Relaxed structures from a DFT study of O3 adsorbed on Ru(0001) precovered with 1.3 chd per nm²

They can include metastable forms and reference structures, such as a clean host or a free molecule. Learned potentials proposed many of the starting structures, and made any amorphous part.

A slab (C12H16O3Ru100), relaxed in rev-vdW-DF2 with the first 50 atoms held:
131
Lattice="13.5531 0 0 -6.7765 11.7373 0 0 0 25" pbc="T T F"
Ru 0 1.565 6
Ru 2.711 1.565 6
Ru 5.421 1.565 6
Ru 8.132 1.565 6
Ru 10.842 1.565 6
Ru -1.355 3.912 6
Ru 1.355 3.912 6
Ru 4.066 3.912 6
Ru 6.777 3.912 6
Ru 9.487 3.912 6
Ru -2.711 6.26 6
Ru 0 6.26 6
Ru 2.711 6.26 6
Ru 5.421 6.26 6
Ru 8.132 6.26 6
Ru -4.066 8.607 6
Ru -1.355 8.607 6
Ru 1.355 8.607 6
Ru 4.066 8.607 6
Ru 6.776 8.607 6
Ru -5.421 10.955 6
Ru -2.711 10.955 6
Ru 0 10.955 6
Ru 2.711 10.955 6
Ru 5.421 10.955 6
Ru 1.355 0.782 8.138
Ru 4.066 0.782 8.138
Ru 6.777 0.782 8.138
Ru 9.487 0.782 8.138
Ru 12.198 0.782 8.138
Ru 0 3.13 8.138
Ru 2.711 3.13 8.138
Ru 5.421 3.13 8.138
Ru 8.132 3.13 8.138
Ru 10.843 3.13 8.138
Ru -1.355 5.477 8.138
Ru 1.355 5.477 8.138
Ru 4.066 5.477 8.138
Ru 6.777 5.477 8.138
Ru 9.487 5.477 8.138
Ru -2.711 7.825 8.138
Ru 0 7.825 8.138
Ru 2.711 7.825 8.138
Ru 5.421 7.825 8.138
Ru 8.132 7.825 8.138
Ru -4.066 10.172 8.138
Ru -1.355 10.172 8.138
Ru 1.355 10.172 8.138
Ru 4.066 10.172 8.138
Ru 6.777 10.172 8.138
Ru 2.708 1.568 10.244
Ru 5.421 6.253 10.25
Ru -0.008 1.565 10.313
Ru 5.415 1.552 10.287
Ru 8.139 1.567 10.279
Ru 10.847 1.556 10.287
Ru -1.352 3.904 10.273
Ru 1.352 3.916 10.28
Ru 4.062 3.918 10.271
Ru 6.788 3.926 10.281
Ru 9.482 3.922 10.276
Ru -2.715 6.27 10.272
Ru 0.018 6.262 10.276
Ru 2.71 6.27 10.271
Ru 8.135 6.253 10.256
Ru -4.071 8.6 10.271
Ru -1.349 8.613 10.272
Ru 1.36 8.61 10.28
Ru 4.057 8.608 10.279
Ru 6.795 8.604 10.276
Ru 5.42 10.949 10.261
Ru -5.422 10.967 10.272
Ru -2.704 10.967 10.29
Ru 0.013 10.96 10.255
Ru 2.721 10.96 10.261
Ru 6.731 0.781 12.329
Ru 5.463 3.132 12.317
Ru 8.104 3.106 12.318
Ru 10.85 3.163 12.339
Ru 4.063 5.447 12.314
Ru -1.393 5.535 12.303
Ru 9.532 5.497 12.347
Ru 0.004 7.837 12.339
Ru 2.687 7.844 12.332
Ru 5.397 7.83 12.319
Ru -2.649 7.867 12.319
Ru -4.046 10.138 12.324
Ru -1.347 10.183 12.338
Ru 1.345 10.157 12.325
Ru 4.067 10.154 12.35
Ru 6.829 10.184 12.313
Ru 1.31 0.725 12.394
Ru 4.162 0.728 12.409
Ru 12.228 0.755 12.431
Ru -0.019 3.206 12.411
Ru 2.752 3.175 12.363
Ru 1.351 5.471 12.419
Ru 8.174 7.841 12.434
Ru 9.453 0.84 12.466
Ru 6.729 5.454 12.469
O 2.725 1.545 13.526
H 10.893 3.377 14.243
H 5.134 7.963 14.196
O 0.386 3.682 14.278
O 1.163 4.879 14.291
C 8.512 6.53 14.347
C 4.216 11.495 14.34
H 4.36 10.388 14.45
C 9.64 0.247 14.532
C 7.463 5.525 14.514
H 9.56 6.186 14.498
C 12.12 0.616 14.619
C 9.418 1.662 14.564
C 6.095 5.932 14.575
C 8.227 7.92 14.61
H 2.087 11.277 14.839
H 13.047 0.104 14.903
H 8.418 1.975 14.885
H 7.755 4.535 14.878
H 5.382 5.183 14.934
H -4.471 8.536 14.91
C 10.554 2.574 14.993
C 5.759 7.362 14.954
H 6.709 9.279 15.326
C 6.959 8.206 15.386
C 11.794 1.824 15.471
H -0.902 2.505 15.538
H 10.184 3.247 15.789
H 5.004 7.334 15.761
H 11.589 1.456 16.498
H 7.164 7.992 16.456

A slab (C12H16O3Ru100), relaxed in rev-vdW-DF2 with the first 50 atoms held:
131
Lattice="13.5531 0 0 -6.7765 11.7373 0 0 0 25" pbc="T T F"
Ru 0 1.565 6
Ru 2.711 1.565 6
Ru 5.421 1.565 6
Ru 8.132 1.565 6
Ru 10.842 1.565 6
Ru -1.355 3.912 6
Ru 1.355 3.912 6
Ru 4.066 3.912 6
Ru 6.777 3.912 6
Ru 9.487 3.912 6
Ru -2.711 6.26 6
Ru 0 6.26 6
Ru 2.711 6.26 6
Ru 5.421 6.26 6
Ru 8.132 6.26 6
Ru -4.066 8.607 6
Ru -1.355 8.607 6
Ru 1.355 8.607 6
Ru 4.066 8.607 6
Ru 6.776 8.607 6
Ru -5.421 10.955 6
Ru -2.711 10.955 6
Ru 0 10.955 6
Ru 2.711 10.955 6
Ru 5.421 10.955 6
Ru 1.355 0.782 8.138
Ru 4.066 0.782 8.138
Ru 6.777 0.782 8.138
Ru 9.487 0.782 8.138
Ru 12.198 0.782 8.138
Ru 0 3.13 8.138
Ru 2.711 3.13 8.138
Ru 5.421 3.13 8.138
Ru 8.132 3.13 8.138
Ru 10.843 3.13 8.138
Ru -1.355 5.477 8.138
Ru 1.355 5.477 8.138
Ru 4.066 5.477 8.138
Ru 6.777 5.477 8.138
Ru 9.487 5.477 8.138
Ru -2.711 7.825 8.138
Ru 0 7.825 8.138
Ru 2.711 7.825 8.138
Ru 5.421 7.825 8.138
Ru 8.132 7.825 8.138
Ru -4.066 10.172 8.138
Ru -1.355 10.172 8.138
Ru 1.355 10.172 8.138
Ru 4.066 10.172 8.138
Ru 6.777 10.172 8.138
Ru 2.708 1.563 10.243
Ru -2.707 6.265 10.231
Ru 1.352 8.61 10.245
Ru 0.002 1.566 10.272
Ru 5.438 1.569 10.255
Ru 8.138 1.563 10.269
Ru 10.835 1.556 10.268
Ru -1.353 3.929 10.285
Ru 1.366 3.917 10.268
Ru 4.076 3.914 10.293
Ru 6.778 3.914 10.271
Ru 9.482 3.925 10.276
Ru -0.007 6.256 10.292
Ru 2.707 6.255 10.257
Ru 5.412 6.261 10.264
Ru 8.148 6.266 10.28
Ru -4.05 8.605 10.273
Ru -1.357 8.605 10.285
Ru 4.058 8.632 10.276
Ru 6.772 8.612 10.256
Ru 0.01 10.943 10.27
Ru 5.412 10.948 10.277
Ru -5.419 10.951 10.276
Ru -2.711 10.961 10.266
Ru 2.704 10.961 10.261
Ru 1.321 0.769 12.339
Ru 6.797 0.786 12.315
Ru 9.503 0.833 12.349
Ru 12.248 0.826 12.318
Ru 10.881 3.057 12.324
Ru -0.042 3.172 12.326
Ru 1.337 5.478 12.323
Ru 4.007 5.502 12.331
Ru 0.036 7.845 12.322
Ru 2.712 7.796 12.325
Ru 5.476 7.778 12.348
Ru -4.059 10.111 12.328
Ru -1.382 10.14 12.317
Ru 6.811 10.228 12.33
Ru 4.066 0.755 12.35
Ru 2.68 3.141 12.409
Ru 5.408 3.095 12.439
Ru 8.169 3.194 12.382
Ru -1.287 5.444 12.4
Ru -2.709 7.887 12.396
Ru 8.046 7.911 12.396
Ru 4.104 10.212 12.424
Ru 9.467 5.425 12.453
Ru 6.879 5.545 12.526
Ru 1.315 10.162 12.478
H 5.419 4.739 13.276
O -2.632 6.295 13.574
O 8.179 4.598 13.813
O 6.771 7.197 13.79
H 2.782 7.467 14.18
C 2.645 1.737 14.368
C 3.194 11.119 14.36
H 10.188 0.459 14.514
C 3.825 0.885 14.474
H 1.663 1.242 14.529
C 5.11 1.535 14.477
C 1.8 10.707 14.524
C 5.231 2.957 14.623
C 2.729 3.156 14.59
C 1.472 9.315 14.566
C 4.254 10.173 14.605
H 5.997 0.911 14.667
H 1.812 3.638 14.946
C 2.549 8.31 14.933
H 0.472 9.069 14.936
H 5.222 10.599 14.889
H 1.103 11.447 14.925
H -3.057 11.62 14.893
H 6.201 3.311 14.992
H 4.105 4.759 15.06
C 4.017 3.666 15.199
H 4.682 8.178 15.315
C 3.876 8.927 15.375
H 2.146 7.658 15.731
H 3.989 3.493 16.299
H 3.785 9.213 16.443

A slab (C12H16O3Ru100), relaxed in rev-vdW-DF2 with the first 50 atoms held:
131
Lattice="13.5531 0 0 -6.7765 11.7373 0 0 0 25" pbc="T T F"
Ru 0 1.565 6
Ru 2.711 1.565 6
Ru 5.421 1.565 6
Ru 8.132 1.565 6
Ru 10.842 1.565 6
Ru -1.355 3.912 6
Ru 1.355 3.912 6
Ru 4.066 3.912 6
Ru 6.777 3.912 6
Ru 9.487 3.912 6
Ru -2.711 6.26 6
Ru 0 6.26 6
Ru 2.711 6.26 6
Ru 5.421 6.26 6
Ru 8.132 6.26 6
Ru -4.066 8.607 6
Ru -1.355 8.607 6
Ru 1.355 8.607 6
Ru 4.066 8.607 6
Ru 6.776 8.607 6
Ru -5.421 10.955 6
Ru -2.711 10.955 6
Ru 0 10.955 6
Ru 2.711 10.955 6
Ru 5.421 10.955 6
Ru 1.355 0.782 8.138
Ru 4.066 0.782 8.138
Ru 6.777 0.782 8.138
Ru 9.487 0.782 8.138
Ru 12.198 0.782 8.138
Ru 0 3.13 8.138
Ru 2.711 3.13 8.138
Ru 5.421 3.13 8.138
Ru 8.132 3.13 8.138
Ru 10.843 3.13 8.138
Ru -1.355 5.477 8.138
Ru 1.355 5.477 8.138
Ru 4.066 5.477 8.138
Ru 6.777 5.477 8.138
Ru 9.487 5.477 8.138
Ru -2.711 7.825 8.138
Ru 0 7.825 8.138
Ru 2.711 7.825 8.138
Ru 5.421 7.825 8.138
Ru 8.132 7.825 8.138
Ru -4.066 10.172 8.138
Ru -1.355 10.172 8.138
Ru 1.355 10.172 8.138
Ru 4.066 10.172 8.138
Ru 6.777 10.172 8.138
Ru 2.717 1.568 10.241
Ru 8.128 1.576 10.244
Ru 0.01 1.556 10.287
Ru 5.407 1.556 10.286
Ru 10.831 1.556 10.27
Ru -1.354 3.921 10.268
Ru 1.379 3.9 10.273
Ru 4.049 3.896 10.295
Ru 6.788 3.915 10.266
Ru 9.476 3.914 10.261
Ru 0.001 6.247 10.267
Ru -2.714 6.254 10.262
Ru 2.716 6.256 10.266
Ru 5.426 6.259 10.277
Ru 8.13 6.265 10.25
Ru -4.056 8.589 10.277
Ru -1.365 8.611 10.265
Ru 1.362 8.621 10.269
Ru 4.074 8.6 10.274
Ru 6.779 8.611 10.28
Ru 0.013 10.945 10.28
Ru -5.421 10.955 10.29
Ru -2.706 10.962 10.285
Ru 2.728 10.957 10.265
Ru 5.426 10.953 10.274
Ru 6.755 0.795 12.338
Ru 8.124 3.13 12.312
Ru 10.898 3.089 12.341
Ru 5.469 3.17 12.322
Ru 4.12 5.44 12.343
Ru -1.354 5.503 12.336
Ru 6.752 5.458 12.32
Ru 0.082 7.796 12.338
Ru 5.401 7.811 12.328
Ru 8.103 7.832 12.345
Ru -4.06 10.131 12.323
Ru -1.365 10.189 12.32
Ru 6.781 10.213 12.338
Ru 1.324 0.719 12.403
Ru 4.138 0.729 12.399
Ru 9.47 0.8 12.442
Ru 12.253 0.848 12.381
Ru -0.087 3.152 12.373
Ru 2.708 3.217 12.406
Ru 9.469 5.448 12.448
Ru 1.387 5.486 12.397
Ru -2.639 7.842 12.439
Ru 2.685 7.752 12.374
Ru 4.102 10.12 12.356
Ru 1.38 10.169 12.416
O 2.729 1.56 13.531
O -1.367 2.373 13.775
O 1.339 7.03 13.76
H 6.469 0.934 14.229
H 7.859 7.997 14.215
C 2.736 10.606 14.337
C -2.282 6.561 14.353
C 9.798 0.287 14.517
C 10.218 5.554 14.507
H -1.238 6.227 14.53
H 3.595 9.899 14.465
C 8.711 1.211 14.55
C 8.852 5.961 14.565
C -2.586 7.952 14.609
C 1.411 10.097 14.594
H 10.797 0.592 14.836
H 8.963 2.229 14.867
H 10.516 4.564 14.86
H 8.138 5.208 14.911
H -1.735 8.573 14.907
H 1.35 9.036 14.858
C 7.331 0.733 14.961
C 8.503 7.386 14.951
H -4.113 9.308 15.316
H -0.543 10.645 15.343
C -3.855 8.237 15.382
C 0.499 11.004 15.39
H 6.972 1.385 15.78
H 7.756 7.343 15.764
H -3.65 8.028 16.452
H 0.806 10.94 16.454

A slab (C12H16O3Ru100), relaxed in rev-vdW-DF2 with the first 50 atoms held:
131
Lattice="13.5531 0 0 -6.7765 11.7373 0 0 0 25" pbc="T T F"
Ru 0 1.565 6
Ru 2.711 1.565 6
Ru 5.421 1.565 6
Ru 8.132 1.565 6
Ru 10.842 1.565 6
Ru -1.355 3.912 6
Ru 1.355 3.912 6
Ru 4.066 3.912 6
Ru 6.777 3.912 6
Ru 9.487 3.912 6
Ru -2.711 6.26 6
Ru 0 6.26 6
Ru 2.711 6.26 6
Ru 5.421 6.26 6
Ru 8.132 6.26 6
Ru -4.066 8.607 6
Ru -1.355 8.607 6
Ru 1.355 8.607 6
Ru 4.066 8.607 6
Ru 6.776 8.607 6
Ru -5.421 10.955 6
Ru -2.711 10.955 6
Ru 0 10.955 6
Ru 2.711 10.955 6
Ru 5.421 10.955 6
Ru 1.355 0.782 8.138
Ru 4.066 0.782 8.138
Ru 6.777 0.782 8.138
Ru 9.487 0.782 8.138
Ru 12.198 0.782 8.138
Ru 0 3.13 8.138
Ru 2.711 3.13 8.138
Ru 5.421 3.13 8.138
Ru 8.132 3.13 8.138
Ru 10.843 3.13 8.138
Ru -1.355 5.477 8.138
Ru 1.355 5.477 8.138
Ru 4.066 5.477 8.138
Ru 6.777 5.477 8.138
Ru 9.487 5.477 8.138
Ru -2.711 7.825 8.138
Ru 0 7.825 8.138
Ru 2.711 7.825 8.138
Ru 5.421 7.825 8.138
Ru 8.132 7.825 8.138
Ru -4.066 10.172 8.138
Ru -1.355 10.172 8.138
Ru 1.355 10.172 8.138
Ru 4.066 10.172 8.138
Ru 6.777 10.172 8.138
Ru 2.712 10.963 10.248
Ru 0.005 1.552 10.272
Ru 2.708 1.567 10.261
Ru 5.416 1.563 10.277
Ru 8.129 1.563 10.271
Ru 10.838 1.565 10.281
Ru -1.357 3.912 10.281
Ru 1.361 3.913 10.255
Ru 4.066 3.907 10.273
Ru 6.794 3.901 10.277
Ru 9.477 3.919 10.264
Ru -2.719 6.267 10.275
Ru -0.001 6.258 10.282
Ru 2.703 6.273 10.269
Ru 5.416 6.265 10.266
Ru 8.146 6.258 10.275
Ru -4.061 8.598 10.274
Ru -1.349 8.603 10.289
Ru 1.346 8.614 10.265
Ru 4.045 8.604 10.282
Ru 6.775 8.607 10.281
Ru -5.413 10.946 10.267
Ru -2.709 10.947 10.267
Ru 0.005 10.952 10.273
Ru 5.428 10.957 10.263
Ru 6.766 0.799 12.321
Ru 9.494 0.779 12.323
Ru 12.188 0.783 12.317
Ru -0.012 3.131 12.336
Ru 10.877 3.102 12.31
Ru 5.459 3.176 12.327
Ru 1.355 5.425 12.318
Ru -1.332 5.481 12.327
Ru 4.032 5.456 12.319
Ru -2.708 7.83 12.337
Ru -4.074 10.105 12.331
Ru -1.377 10.186 12.327
Ru 4.091 10.196 12.332
Ru 6.773 10.195 12.318
Ru 1.33 0.766 12.387
Ru 4.065 0.799 12.371
Ru 8.141 3.147 12.43
Ru 2.777 3.15 12.376
Ru 9.512 5.436 12.425
Ru 6.7 5.525 12.382
Ru -0.029 7.78 12.365
Ru 2.708 7.782 12.42
Ru 5.474 7.801 12.37
Ru 8.092 7.847 12.421
Ru 1.339 10.224 12.469
O 6.799 7.029 13.751
H 4.389 10.26 14.197
O 8.656 3.574 14.279
O 9.409 4.786 14.273
C 1.361 8.202 14.328
H 0.272 2.915 14.378
C 2.507 0.395 14.492
C 3.657 1.267 14.454
C 3.347 2.724 14.45
H 0.505 7.496 14.468
C 1.065 9.619 14.523
C 1.167 0.898 14.572
C 2.688 7.701 14.597
C 2.14 10.559 14.562
H 4.244 3.317 14.71
H -4.105 11.066 14.709
H 0.419 0.157 14.875
H 2.751 6.646 14.889
H 0.073 9.889 14.896
C 3.529 10.079 14.944
H 1.89 11.565 14.914
H 4.559 0.917 14.976
C 0.914 2.303 15.088
C 2.192 3.083 15.392
H 1.991 4.166 15.377
H 4.633 8.255 15.358
C 3.594 8.618 15.392
H 3.907 10.74 15.745
H 0.267 2.251 15.984
H 2.514 2.829 16.424
H 3.271 8.57 16.452

A slab (C12H16O3Ru100), relaxed in rev-vdW-DF2 with the first 50 atoms held:
131
Lattice="13.5531 0 0 -6.7765 11.7373 0 0 0 27.5" pbc="T T F"
Ru 0 1.565 6
Ru 2.711 1.565 6
Ru 5.421 1.565 6
Ru 8.132 1.565 6
Ru 10.842 1.565 6
Ru -1.355 3.912 6
Ru 1.355 3.912 6
Ru 4.066 3.912 6
Ru 6.777 3.912 6
Ru 9.487 3.912 6
Ru -2.711 6.26 6
Ru 0 6.26 6
Ru 2.711 6.26 6
Ru 5.421 6.26 6
Ru 8.132 6.26 6
Ru -4.066 8.607 6
Ru -1.355 8.607 6
Ru 1.355 8.607 6
Ru 4.066 8.607 6
Ru 6.776 8.607 6
Ru -5.421 10.955 6
Ru -2.711 10.955 6
Ru 0 10.955 6
Ru 2.711 10.955 6
Ru 5.421 10.955 6
Ru 1.355 0.782 8.138
Ru 4.066 0.782 8.138
Ru 6.777 0.782 8.138
Ru 9.487 0.782 8.138
Ru 12.198 0.782 8.138
Ru 0 3.13 8.138
Ru 2.711 3.13 8.138
Ru 5.421 3.13 8.138
Ru 8.132 3.13 8.138
Ru 10.843 3.13 8.138
Ru -1.355 5.477 8.138
Ru 1.355 5.477 8.138
Ru 4.066 5.477 8.138
Ru 6.777 5.477 8.138
Ru 9.487 5.477 8.138
Ru -2.711 7.825 8.138
Ru 0 7.825 8.138
Ru 2.711 7.825 8.138
Ru 5.421 7.825 8.138
Ru 8.132 7.825 8.138
Ru -4.066 10.172 8.138
Ru -1.355 10.172 8.138
Ru 1.355 10.172 8.138
Ru 4.066 10.172 8.138
Ru 6.777 10.172 8.138
Ru 4.06 3.913 10.25
Ru -0.007 1.563 10.28
Ru 2.71 1.57 10.268
Ru 5.418 1.576 10.288
Ru 8.126 1.574 10.276
Ru 10.849 1.566 10.279
Ru -1.355 3.914 10.275
Ru 1.355 3.914 10.278
Ru 6.779 3.905 10.263
Ru 9.488 3.916 10.271
Ru -2.709 6.264 10.273
Ru 0.002 6.264 10.281
Ru 2.7 6.262 10.28
Ru 5.437 6.255 10.279
Ru 8.127 6.258 10.274
Ru -4.065 8.61 10.276
Ru -1.35 8.614 10.261
Ru 1.364 8.614 10.265
Ru 4.066 8.605 10.263
Ru 6.774 8.611 10.261
Ru 2.713 10.948 10.284
Ru -5.422 10.954 10.278
Ru -2.718 10.956 10.277
Ru 0.002 10.959 10.281
Ru 5.414 10.955 10.282
Ru 1.355 0.781 12.337
Ru 4.051 0.755 12.331
Ru 6.736 0.762 12.32
Ru 9.504 0.819 12.342
Ru 12.227 0.802 12.34
Ru 0.001 3.133 12.341
Ru 2.684 3.115 12.326
Ru 10.862 3.157 12.331
Ru -1.347 5.478 12.34
Ru 1.328 5.486 12.334
Ru 4.04 5.484 12.33
Ru 9.542 5.508 12.322
Ru -2.701 7.83 12.335
Ru -0.018 7.815 12.327
Ru 2.716 7.817 12.347
Ru 5.47 7.829 12.315
Ru 8.15 7.849 12.331
Ru -4.068 10.172 12.344
Ru -1.394 10.17 12.33
Ru 6.799 10.171 12.335
Ru 8.176 3.15 12.35
Ru 6.826 5.495 12.434
Ru 4.097 10.155 12.423
Ru 5.385 3.109 12.454
Ru 1.327 10.229 12.461
H 9.535 1.118 14.211
H 3.776 5.677 14.189
C 7.137 4.173 14.351
C 2.959 9.192 14.364
C 6.069 3.187 14.514
H 8.18 3.812 14.501
H 3.118 8.097 14.505
C 1.599 9.671 14.54
C 4.71 3.622 14.562
C 6.875 5.567 14.616
C 4.079 10.066 14.607
C 1.358 11.079 14.565
H 6.338 2.194 14.885
H 3.98 2.884 14.908
C 4.397 5.057 14.941
H 7.74 6.17 14.911
H 0.838 8.963 14.878
H 5.006 9.566 14.91
H 0.361 11.38 14.903
C 9.262 0.278 14.957
H 5.377 6.955 15.331
H 11.393 0.283 15.361
C 5.609 5.879 15.381
C 3.769 11.316 15.399
H 3.64 5.045 15.745
H 8.894 0.934 15.769
H 5.796 5.665 16.453
H 3.648 11.002 16.456
O 3.857 7.907 17.615
O 3.48 8.474 18.736
O 3.094 9.713 18.666

A slab (C12H16O3Ru100), relaxed in rev-vdW-DF2 with the first 50 atoms held:
131
Lattice="13.5531 0 0 -6.7765 11.7373 0 0 0 25" pbc="T T F"
Ru 0 1.565 6
Ru 2.711 1.565 6
Ru 5.421 1.565 6
Ru 8.132 1.565 6
Ru 10.842 1.565 6
Ru -1.355 3.912 6
Ru 1.355 3.912 6
Ru 4.066 3.912 6
Ru 6.776 3.912 6
Ru 9.487 3.912 6
Ru -2.711 6.26 6
Ru 0 6.26 6
Ru 2.711 6.26 6
Ru 5.421 6.26 6
Ru 8.132 6.26 6
Ru -4.066 8.607 6
Ru -1.355 8.607 6
Ru 1.355 8.607 6
Ru 4.066 8.607 6
Ru 6.776 8.607 6
Ru -5.421 10.955 6
Ru -2.711 10.955 6
Ru 0 10.955 6
Ru 2.711 10.955 6
Ru 5.421 10.955 6
Ru 1.355 0.782 8.138
Ru 4.066 0.782 8.138
Ru 6.776 0.782 8.138
Ru 9.487 0.782 8.138
Ru 12.198 0.782 8.138
Ru 0 3.13 8.138
Ru 2.711 3.13 8.138
Ru 5.421 3.13 8.138
Ru 8.132 3.13 8.138
Ru 10.842 3.13 8.138
Ru -1.355 5.477 8.138
Ru 1.355 5.477 8.138
Ru 4.066 5.477 8.138
Ru 6.776 5.477 8.138
Ru 9.487 5.477 8.138
Ru -2.711 7.825 8.138
Ru 0 7.825 8.138
Ru 2.711 7.825 8.138
Ru 5.421 7.825 8.138
Ru 8.132 7.825 8.138
Ru -4.066 10.172 8.138
Ru -1.355 10.172 8.138
Ru 1.355 10.172 8.138
Ru 4.066 10.172 8.138
Ru 6.776 10.172 8.138
Ru 5.412 10.956 10.248
Ru 0.016 1.561 10.278
Ru 2.706 1.563 10.273
Ru 5.423 1.569 10.273
Ru 8.134 1.568 10.28
Ru 10.832 1.568 10.282
Ru -1.355 3.908 10.261
Ru 1.352 3.915 10.261
Ru 4.067 3.914 10.276
Ru 6.78 3.917 10.261
Ru 9.495 3.919 10.266
Ru -2.706 6.254 10.277
Ru -0.007 6.26 10.28
Ru 2.71 6.258 10.278
Ru 5.413 6.26 10.276
Ru 8.132 6.265 10.28
Ru -4.074 8.614 10.278
Ru -1.349 8.608 10.277
Ru 1.35 8.605 10.28
Ru 4.065 8.612 10.269
Ru 6.774 8.615 10.288
Ru -5.419 10.946 10.265
Ru -2.709 10.957 10.271
Ru 0 10.955 10.276
Ru 2.71 10.956 10.279
Ru 4.118 0.812 12.322
Ru 6.784 0.781 12.34
Ru 9.459 0.792 12.335
Ru 12.173 0.791 12.332
Ru 0.046 3.135 12.316
Ru 5.43 3.133 12.335
Ru 8.112 3.116 12.326
Ru 10.845 3.117 12.346
Ru 2.726 3.153 12.331
Ru 1.378 5.475 12.334
Ru 4.063 5.475 12.344
Ru 6.736 5.471 12.329
Ru 0.035 7.843 12.338
Ru 2.71 7.821 12.337
Ru 5.406 7.793 12.33
Ru 8.09 7.798 12.328
Ru -2.693 7.857 12.35
Ru -1.335 10.201 12.33
Ru 1.357 10.175 12.341
Ru 4.04 10.158 12.329
Ru 1.4 0.801 12.421
Ru -1.32 5.461 12.413
Ru 9.462 5.518 12.429
Ru 6.739 10.148 12.432
Ru -4.022 10.196 12.356
H -2.551 8.293 14.136
H 11.955 1.029 14.189
C -5.091 11.142 14.32
C -2.509 4.578 14.372
H 11.155 3.478 14.515
C 9.705 5.116 14.531
C 9.524 6.535 14.496
C 7.372 10.187 14.496
H -4.058 10.739 14.473
C 6.029 10.664 14.543
C 1.476 0.801 14.603
C -1.353 5.412 14.589
H 8.548 6.901 14.837
C 12.539 0.366 14.934
H 2.364 1.367 14.904
H 8.911 4.458 14.896
H -0.442 4.887 14.898
C -2.871 7.434 14.863
H 7.614 9.195 14.892
H 5.277 9.945 14.883
C -1.614 6.705 15.332
H -0.741 7.375 15.265
C 0.228 1.133 15.392
H 0.036 2.219 15.367
H -3.243 8.133 15.64
H 11.775 0.363 15.733
H 0.426 0.868 16.45
H -1.745 6.463 16.407
O 7.918 8.11 16.819
O -4.162 9.791 16.798
O -5.124 9.155 17.442

A slab (C12H16O3Ru100, net moment 0.6 μB), relaxed in rev-vdW-DF2 with the first 50 atoms held:
131
Lattice="13.5531 0 0 -6.7765 11.7373 0 0 0 25" pbc="T T F"
Ru 0 1.565 6
Ru 2.711 1.565 6
Ru 5.421 1.565 6
Ru 8.132 1.565 6
Ru 10.842 1.565 6
Ru -1.355 3.912 6
Ru 1.355 3.912 6
Ru 4.066 3.912 6
Ru 6.777 3.912 6
Ru 9.487 3.912 6
Ru -2.711 6.26 6
Ru 0 6.26 6
Ru 2.711 6.26 6
Ru 5.421 6.26 6
Ru 8.132 6.26 6
Ru -4.066 8.607 6
Ru -1.355 8.607 6
Ru 1.355 8.607 6
Ru 4.066 8.607 6
Ru 6.776 8.607 6
Ru -5.421 10.955 6
Ru -2.711 10.955 6
Ru 0 10.955 6
Ru 2.711 10.955 6
Ru 5.421 10.955 6
Ru 1.355 0.782 8.138
Ru 4.066 0.782 8.138
Ru 6.777 0.782 8.138
Ru 9.487 0.782 8.138
Ru 12.198 0.782 8.138
Ru 0 3.13 8.138
Ru 2.711 3.13 8.138
Ru 5.421 3.13 8.138
Ru 8.132 3.13 8.138
Ru 10.843 3.13 8.138
Ru -1.355 5.477 8.138
Ru 1.355 5.477 8.138
Ru 4.066 5.477 8.138
Ru 6.777 5.477 8.138
Ru 9.487 5.477 8.138
Ru -2.711 7.825 8.138
Ru 0 7.825 8.138
Ru 2.711 7.825 8.138
Ru 5.421 7.825 8.138
Ru 8.132 7.825 8.138
Ru -4.066 10.172 8.138
Ru -1.355 10.172 8.138
Ru 1.355 10.172 8.138
Ru 4.066 10.172 8.138
Ru 6.777 10.172 8.138
Ru 5.411 10.957 10.247
Ru 0.015 1.562 10.279
Ru 2.706 1.563 10.273
Ru 5.423 1.569 10.273
Ru 8.133 1.568 10.28
Ru 10.832 1.569 10.283
Ru -1.355 3.908 10.261
Ru 1.352 3.915 10.261
Ru 4.067 3.914 10.276
Ru 6.779 3.917 10.261
Ru 9.495 3.919 10.268
Ru -2.705 6.256 10.275
Ru -0.006 6.26 10.279
Ru 2.71 6.259 10.277
Ru 5.414 6.26 10.277
Ru 8.131 6.267 10.28
Ru -4.074 8.614 10.279
Ru -1.349 8.608 10.277
Ru 1.35 8.605 10.28
Ru 4.065 8.613 10.269
Ru 6.774 8.615 10.289
Ru -5.418 10.947 10.265
Ru -2.709 10.956 10.271
Ru -0.001 10.955 10.276
Ru 2.71 10.956 10.279
Ru 4.118 0.812 12.322
Ru 6.784 0.78 12.34
Ru 9.457 0.792 12.335
Ru 12.172 0.792 12.334
Ru 0.044 3.136 12.317
Ru 5.429 3.133 12.335
Ru 8.111 3.115 12.326
Ru 10.843 3.117 12.346
Ru 2.726 3.153 12.331
Ru 1.378 5.475 12.333
Ru 4.063 5.476 12.344
Ru 6.736 5.47 12.328
Ru 0.038 7.843 12.337
Ru 2.71 7.822 12.337
Ru 5.407 7.793 12.331
Ru 8.091 7.798 12.332
Ru -1.335 10.203 12.33
Ru 1.357 10.175 12.341
Ru 4.04 10.159 12.329
Ru 1.401 0.803 12.421
Ru -1.319 5.461 12.41
Ru 9.464 5.508 12.413
Ru -2.693 7.858 12.355
Ru 6.742 10.149 12.428
Ru -4.025 10.2 12.356
H -2.476 8.341 14.111
H 11.947 1.067 14.177
C -5.105 11.156 14.322
C -2.543 4.615 14.376
H 11.091 3.515 14.528
C 9.686 5.19 14.525
C 9.545 6.615 14.461
C 7.353 10.207 14.496
H -4.076 10.748 14.48
C 6.011 10.691 14.534
C 1.468 0.816 14.604
C -1.366 5.422 14.585
H 8.577 7.012 14.795
C -2.832 7.484 14.833
C 12.527 0.395 14.921
H 2.357 1.379 14.908
H 8.874 4.565 14.905
H -0.47 4.876 14.902
H 7.587 9.219 14.907
H 5.255 9.977 14.874
H -0.706 7.374 15.25
C -1.597 6.728 15.317
C 0.218 1.156 15.385
H 0.031 2.243 15.358
H -3.2 8.198 15.601
H 11.758 0.395 15.715
H 0.407 0.892 16.445
H -1.741 6.5 16.393
O 7.879 8.078 16.756
O -4.153 9.727 16.773
O -5.122 9.085 17.414
